Computed values

Pb₅SnS₅Te (Cm), neutral Pb vacancy defect (site 1 of 5), simulation box of 36 atoms by rev-vdW-DF2 -> calculated widest gap near the Fermi level 0.959 eV, calculated gap between filled and empty levels 0.959 eV